DFT results

| Formula | Symmetry | Case | Functional | Remark | Result |
|---|---|---|---|---|---|
| Hf5 S2 Se6 Te2 | P3m1, trigonal | +1.2% biaxial strain in the (0001) plane | r2SCAN+D3(BJ) | - | mean density of states in a window of roughly ±0.4 eV centred on EF 0.163 states/eV per atom; strain energy Es 2.917 meV atom⁻¹; mean in-plane stress σ∥ (positive = tensile) 1.568 GPa |
| H4Hg2N2BrCl | Pmm2 | +1.2% biaxial strain in the (001) plane | HSE06 | - | length of lattice vector a 4.561 Å; b 6.946 Å; c 5.248 Å; density ρ 5.479 g/cm^3; mean NN distance 1.526 Å; minimum first-shell coordination distance d_min of H 1.023 Å |
| CsCl-type CoSi | Pm-3m | - | LDA | doubtful: the cell is unstable against strain in DFT | polycrystalline shear modulus in the Voigt-Reuss-Hill approximation 30.86 GPa; Young's modulus E in the Hill approximation 88.81 GPa; C11 247.7 GPa; C12 238.9 GPa; C44 82.99 GPa; VRH Poisson's ratio 0.439 |
| H1 Na1 Se1 | P21/m, monoclinic | - | BEEF-vdW | - | K0 18 GPa |
| Hf2FeIr3 | Cmmm | +0.75% uniaxial strain along [001] | PBEsol | - | magnetic moment per atom 0.33 μB/atom |
| K2CuAuI6 (potassium copper gold iodide) | I4/mmm, tetragonal | - | EV93 | - | computed energy band gap 0.62 eV |
| C1 Cr2 N3 Zr2 | Imm2, orthorhombic | on the lattice of Zr2Mo2CN3 | r2SCAN-L | - | magnetic moment per atom 0.29 μB/atom |
| Ti5VAlC3 (titanium vanadium aluminum carbide) | R3m, rhombohedral | -1% uniaxial strain along [0001] | PBEsol | - | cell volume per atom 12.5 Å3/atom |